Computed values

## orthorhombic CuB3O5 (P212121, orthorhombic)
derived from HSE06, and from the study of self-trapping (r2SCAN, with the carrier's self-interaction removed), with any spin-orbit correction results
theoretical Eg (incl. any SOC shift) − STH level depth: 2.51 eV

## Hf2Zr4Ru5Pt2 (I4/mmm), (001) surface
the study of adsorption in BEEF-vdW (on RPBE's structures) results
BEEF-vdW error estimate for E_ads(H): 0.11 eV
BEEF-vdW ensemble standard deviation of the OH adsorption energy: 0.11 eV
standard deviation of E_ads(H) − E_ads(OH) over the BEEF-vdW ensemble: 0.09 eV

## monoclinic MoZn3In8Sn4Sb15Se (Cm, monoclinic)
r2SCAN+rVV10 results
bulk modulus: 45 GPa

## rhombohedral VSiO3 (R-3, rhombohedral), neutral vanadium-site vacancy
r2SCAN+U results
change in total cell magnetization due to one vacancy: 1 μB

## monoclinic Zr2TeO6 (P21/c, monoclinic)
HSEsol results
E_f: -2.8 eV per atom

## monoclinic Na2Dy2Cu4Sc2S9 (C2/m, monoclinic)
r2SCAN results
high-frequency dielectric constant ε∞ (r2SCAN): 7.24

## monoclinic Sr2ZrSnO6 (P21/c, monoclinic)
HSE06 results
theoretical min. direct gap: 6.00 eV
theoretical E_gap with SO coupling: 5.93 eV

## monoclinic Cu2MgTiO4 (C2/c, monoclinic)
r2SCAN results
bulk modulus: 147 GPa

## HfGe2MoTe3O2F16 (P1)
r2SCAN+rVV10 results
net spin moment: 0.0 Bohr magnetons per atom

## tetragonal BaPbSnF6 (P4/nmm, tetragonal), element: F, temperature: 800, vacancies: 0
PET-MAD corrected by r2SCAN+U, by classical dynamics results
remark: from a line fitted to a curved Arrhenius plot
Arrhenius activation energy of fluorine diffusivity in the pristine bulk crystal from MD simulations using a DFT-corrected machine-learning potential: 0.51 eV

## BiAsSe (Pnma), (201) surface
r2SCAN+rVV10 results
surface formation energy: 0.5 J/m^2

## cubic As2S9(100) surface (I213, cubic)
r2SCAN+rVV10 results
surface formation energy: 0.1 J/m^2

## monoclinic AgCu2O4 (C2/m, monoclinic)
r2SCAN results
E_f: -0.4 eV per atom

## CsGaSe2-mC64
r2SCAN+rVV10 results
shear modulus of elasticity: 13 GPa
Young's modulus (Y): 34 GPa

## trigonal In34WN36 (P3, trigonal), interstitial Cu
r2SCAN results
relaxation volume of one Cu interstitial: 3.9 Å^3
net cell magnetic moment change ΔM for one added Cu atom: 0.00 μB

## orthorhombic Sc2MoSi2 (Immm, orthorhombic)
r2SCAN results
volume: 17 A^3/atom

## tetragonal Mg8Cd8Zn15SnTe32 (P-4, tetragonal)
HSEsol results
net spin moment: 0.0 Bohr magnetons per atom

## orthorhombic Zn15PdTe15 (Pmn21, orthorhombic)
r2SCAN results
bulk modulus: 49 GPa

## monoclinic LiSiSe2 (P2/m, monoclinic)
derived from HSE06, and from the study of doping limits (r2SCAN, against HSE06's band edges) results
width of the Fermi-level window between the doping limits: 1.22 eV

## rhombohedral MgSn3Si2Te8 (R-3m, rhombohedral)
r2SCAN+rVV10 results
calculated density: 5.40 g cm⁻³
energy above the convex hull of competing phases: 150 meV/atom
cohesive energy per atom: 3.14 eV per atom
density of states at the Fermi level: 0.22 per eV per atom

## Y3TaO7 (C2221)
r2SCAN results
calculated density: 6.35 g cm⁻³
energy above the convex hull of competing phases: -13 meV/atom
cohesive energy per atom: 7.35 eV per atom

## hexagonal BaCa2H6 (P-62m, hexagonal)
r2SCAN results
calculated density: 2.93 g cm⁻³
energy above the convex hull of competing phases: 52 meV/atom
cohesive energy per atom: 2.86 eV per atom

## BiAs3O6 (P21)
HSE06 results
net spin moment: 0.0 Bohr magnetons per atom

## orthorhombic Ba2LuH3O2 (Cccm, orthorhombic)
DD-RSH-CAM with spin-orbit coupling results
theoretical band gap: 5.0 eV